crystal & case & functional & remark & result \\
\hline
inward diffusion of N at the Co/Si-terminated CoSi(100) surface & 1.3 N atoms/nm², from its most stable site up to 2.15 Å deep to that 2.15 to 4.3 Å deep & BEEF-vdW on rescaled rev-vdW-DF2 geometries & not checked against measurements; a lower route may have been missed & overall activation energy (no ZPE) 1.67 eV \\
inward H diffusion at stepped Rh(211) & 7 H adatoms per cell (9.9 per nm²), the least tightly bound one going from its lowest-energy absorbed state up to 2.15 Å deep to the lowest-energy one 2.15–4.3 Å deep, the rest staying on the surface & RPBE on rescaled rev-vdW-DF2 geometries & not checked against measurements & overall activation energy (no ZPE) 0.44 eV \\
outward N diffusion at the (0001) facet of ferromagnetic Co & least strongly bound atom of the N adlayer (4.2 nm⁻², 2 per cell), from its lowest-energy site within 2.15 Å below the surface to its lowest-energy adsorption site, other adatoms remaining on the surface & rev-vdW-DF2 & not checked against measurements; a lower route may have been missed & overall activation energy (no ZPE) 0.61 eV; zero-point energy correction to the barrier -0.01 eV; pre-exp. factor (300 °C) 7.1e+12 s⁻¹ \\
N outdiffusion at Mo(321) (stepped surface) & weakest-bound N_ads of 3 per cell (5.4 atoms nm⁻²), starting 2.15–4.3 Å below the surface and ending in the first 2.15 Å below it, both at minimum-energy sites, coadsorbates staying on the surface & RPBE on rescaled rev-vdW-DF2 geometries & not checked against measurements; a whole plane shifted sideways, so it may depend on the slab's size & overall activation energy (no ZPE) 1.07 eV \\
inward diffusive transport of fluorine at the aluminum termination of θ-CuAl$_{2}$(001) & F coverage 5.5 nm⁻² (4 per cell), least strongly bound atom, lowest-energy adsorption site → lowest-energy subsurface site (depth ≤ 2.15 Å), others stay on the surface & r²SCAN+rVV10 on rescaled rev-vdW-DF2 geometries & not checked against measurements; the saddle leads to a state with another adatom moved & overall activation energy (no ZPE) 2.03 eV \\
hydroxylated wz-ZnO(10$\bar{1}$0) surface bearing 3.0 terminal and 3.0 bridging OH plus 3.0 H$_{2}$O per nm² & reaction O-H* + Ti(OiPr)4 → O-Ti(OiPr)3* + iPrOH (first ligand exchange), A = 1.34 nm² per surface cell & RPBE//r²SCAN+rVV10 & r2SCAN+rVV10 missed its lab check on barriers; the path ends above the lowest product, and the step's own rise may be far lower & overall energy barrier including desorption (largest rise from any state to a later one) 1.59 eV \\
adsorbate-free m-ZrO$_{2}$($\bar{1}$11) & etch step *Zr + *OH + HBr(g) → *Zr-Br + H2O(g) (HBr turning OH into H2O; once the site has reacted with 1 HBr), surface area of 1.33 nm² per cell & HSE06-D3(BJ)//r²SCAN+rVV10 & not checked against measurements; a higher saddle may lie on the way & overall barrier including desorption (largest rise from any state to a later one) 0.43 eV \\
F migration (outward) at NiSi$_{2}$(111) (Si termination) & least strongly bound atom of the F adlayer (5.9 nm⁻², 3 per cell), from its lowest-energy site within 2.58 Å below the surface to its lowest-energy adsorption site, other adatoms remaining on the surface & r²SCAN+rVV10 on rescaled rev-vdW-DF2 geometries & not checked against measurements; a whole plane shifted sideways, so it may depend on the slab's size; the saddle leads to a state with another adatom moved & overall activation energy (no ZPE) 1.11 eV \\
Ta(110) with 3.3 Cl/nm² on the terrace & etch step *TaOCl + *Cl → TaOCl2(g) (the Ta is an adatom, and takes Cl from the terrace), surface area of 1.23 nm² per cell & RPBE//r²SCAN+rVV10 & not checked against measurements; a higher saddle may lie on the way; the open-shell product is less sure & overall barrier including desorption (largest rise from any state to a later one) 3.43 eV \\
α-cristobalite SiO$_{2}$(101) surface with 4.9 single silanol groups/nm² & reaction Si-O-H* + Zr(NMe2)4 → Si-O-Zr(NMe2)3* + HNMe2 (next cycle's ligand exchange; following O-H* + SiCl4 → O-SiCl3* + HCl and then O-SiCl3* + H2O → O-SiCl2(OH)* + HCl and then O-SiCl2(OH)* + H2O → O-SiCl(OH)2* + HCl and then O-SiCl(OH)2* + H2O → O-Si(OH)3* + HCl; the grafted Si is bonded to one O of the surface), in-plane supercell area of 1.63 nm² & HSE06-D3(BJ)//r²SCAN+rVV10 with a ωB97M-V cluster correction & r2SCAN+rVV10 missed its lab check on barriers; no saddle was found; the barrier from the intact adsorbed state is unknown & overall energy barrier including desorption (largest rise from any state to a subsequent one) 0.73 eV \\
H migration (outward) at NiAl(100) (Al termination) & least strongly bound atom of the H adlayer (10.6 nm⁻², 7 per cell), from its lowest-energy site within 2.15 Å below the surface to its lowest-energy adsorption site, other adatoms remaining on the surface & BEEF-vdW on rescaled rev-vdW-DF2 geometries & not checked against measurements & overall activation energy (no ZPE) 0.07 eV \\
outward diffusion of N at the Al-terminated Al3Ti(110) surface & the most weakly bound atom of an adsorbed layer of 5.7 N atoms/nm² (4 per cell), with the others left on the surface, from its most stable site 2.15 to 5 Å deep to that up to 2.15 Å deep & BEEF-vdW on rescaled rev-vdW-DF2 geometries & not checked against measurements; a lower route may have been missed & overall activation energy (no ZPE) 0.81 eV \\
upward diffusion of subsurface hydrogen at the Co/Si-terminated (110) facet of CoSi$_{2}$ & least strongly bound atom of the H adlayer (9.9 nm⁻², 8 per cell), from its lowest-energy site within 2.15 Å below the surface to its lowest-energy adsorption site, other adatoms remaining on the surface & RPBE on rescaled rev-vdW-DF2 geometries & not checked against measurements; the saddle leads to a state with another adatom moved & overall activation energy (no ZPE) 0.08 eV \\
H-covered Ge(110) & reaction GeH3(g) + H* → GeH4(g) (abstraction by a radical) at a surface Ge atom, 1.36 nm² cell & RPBE//r²SCAN+rVV10 & r2SCAN+rVV10 missed its lab check on barriers; no saddle was found & overall energy barrier including desorption (largest rise from any state to a later one) 0.00 eV \\
outward H diffusion at the mixed Si/Ti-terminated (131) surface of C54-TiSi$_{2}$ & axes a < b < c, 1.4 H atoms/nm², from the most stable site at most 2.15 Å below the surface to the most stable surface site & r²SCAN+rVV10 on rescaled rev-vdW-DF2 geometries & not checked against measurements & overall activation energy (no ZPE) 0.21 eV \\
adsorbate-free rutile SnO$_{2}$(110) & etch step *Sn + *OH + HBr(g) → *Sn-Br + H2O(g) (HBr turning OH into H2O; once the site has reacted with 1 HBr), simulation cell of 1.29 nm² & rev-vdW-DF2//r²SCAN+rVV10 & not checked against measurements; a better way to the gas may need less; no saddle was found; sensitive to the slab's thickness & overall energy barrier (largest increase from any state to a subsequent one, including desorption) 1.96 eV \\
($\bar{1}$11) crystal plane of beta-phase ZrF$_{4}$, as a surface & ligand transfer F* + Al(C2H5)3 → C2H5* + AlF(C2H5)2, which hands C2H5 to a top Zr atom (originally bonded to 6 F), surface area of 1.80 nm² per cell & RPBE//r²SCAN+rVV10 & r2SCAN+rVV10 missed its lab check on barriers; a higher saddle may lie on the way; a lower path may exist; a more strongly bound state lies off this path & overall barrier including desorption (largest rise from any state to a later one) 0.75 eV \\
penetration of atomic sulfur into the silicon-terminated (10$\bar{1}$2) surface of TaSi$_{2}$ & S coverage 1.0 atoms/nm², from the most stable surface site to the most stable subsurface site up to 2.15 Å deep & BEEF-vdW on rescaled rev-vdW-DF2 geometries & not checked against measurements; a lower route may have been missed & overall activation energy (no ZPE) 6.14 eV \\
hydroxyl-covered (0001) face of hexagonal La$_{2}$O$_{3}$ with an areal density of 10.0 OH nm⁻² & reaction O-H* + TiCl4 → O-TiCl3* + HCl (first ligand exchange), A = 1.20 nm² per surface cell & rev-vdW-DF2//r²SCAN+rVV10 & r2SCAN+rVV10 missed its lab check on barriers; other bonds change too; the path ends above the lowest product, and the step's own rise may be far lower; the products lie above the transition state; the saddle covers only part of the step & overall energy barrier including desorption (largest rise from any state to a later one) 1.74 eV \\
penetration of atomic oxygen into the scandium-terminated (010) surface of ScSi & c < a < b, 5.2 O nm⁻² adsorbed layer with 3 atoms per cell, most weakly bound atom from its lowest-energy site on the surface to its lowest-energy site at depth 0 to 2.15 Å, other atoms of the layer left on the surface & BEEF-vdW on rescaled rev-vdW-DF2 geometries & not checked against measurements & overall activation energy (no ZPE) 1.10 eV \\
Si diffusing outward at the Pt(111) surface & areal density 2.1 Si atoms/nm², from the strongest binding site no more than 2.15 Å below the surface to the strongest one on it & BEEF-vdW on rescaled rev-vdW-DF2 geometries & not checked against measurements; metastable, as a structure with a displaced host atom lies lower; a lower route may have been missed; a lower minimum on the inner side makes the barrier from there higher; the saddle leads to a state with a displaced host atom & overall activation energy (no ZPE) 0.69 eV \\
fluorinated monoclinic HfO2(-111), with 18.3 F per nm² & ligand transfer F* + SiBr4 → Br* + SiFBr3, which hands Br to a top Hf atom (originally bonded to 5 F and 3 O), 1.31 nm² cell & r²SCAN+rVV10 & this method missed its lab check on barriers; a higher saddle may lie on the way; a lower path may exist; the product has a lower form; the starting site has a lower form; the surface is metastable, as it has a lower form & overall barrier including desorption (largest rise from any state to a later one) 1.57 eV \\
fluorine ingress at the (111) face of iridium & the most weakly bound atom of an adsorbed layer of 10.3 F atoms/nm² (6 per cell), with the others left on the surface, from its most stable site on the surface to that 2.15 to 4.3 Å deep & r²SCAN+rVV10 on rescaled rev-vdW-DF2 geometries & not checked against measurements; the saddle leads to a state with a displaced host atom & overall activation energy (no ZPE) 6.26 eV \\
α-Al$_{2}$O$_{3}$(0001) covered by 5.1 terminal OH and 5.1 bridging OH groups per nm² & etch step *Al + *OH + HBr(g) → *Al-Br + H2O(g) (HBr turning OH into H2O), simulation cell of 1.37 nm² & rev-vdW-DF2//r²SCAN+rVV10 & not checked against measurements; a barrierless path may exist; a better way to the gas may need less; a higher saddle may lie on the way; other bonds change too; the saddle covers only a later part of the step & overall energy barrier (largest increase from any state to a subsequent one, including desorption) 0.93 eV \\